Simulation summary

r²SCAN on r²SCAN+rVV10 geometries gives a surface Ge atom (bonded to 3 Ge, and to Ta of the adsorbate; 0.4 Å below the adsorbate-free surface's top heavy atom) beside intact adsorbed TaCl5 on unpassivated germanium (100) in the p(2×2) tilted-dimer structure (adsorbate coverage of 0.78 per nm²) a Q_Bader of Ge (ground state) of -0.10 e and a Bader charge of Ge with the core hole (hole charge included) of -0.42 e.
r²SCAN on r²SCAN+rVV10 geometries gives a surface Ge atom (bonded to 2 Si and Ge, and to Si of the adsorbate; 0.4 Å below the adsorbate-free surface's top heavy atom) beside reacted Si2H6 (split into SiH3 (on Si) and SiH3 (on Ge)) on buckled-dimer Si0.5Ge0.5(100)p(2×2) surface without adsorbates (adsorbate coverage of 0.82 per nm²) (remark: one random arrangement of the alloy; other products may be lower) a Q_Bader of Ge (ground state) of -0.31 e and a Bader charge of Ge with the core hole (hole charge included) of -0.97 e.
r2SCAN gives a substitutional Ge impurity at the N site in Ti2CN (I4_1/amd) (ordered alloy) a partial charge on germanium from Bader analysis of -1.08 e, a magnetic moment on the Ge atom of 0 μ_B, a relaxation volume of 14.1 Å3 and a shortest Ge-Ti interatomic distance of 2.33 Å.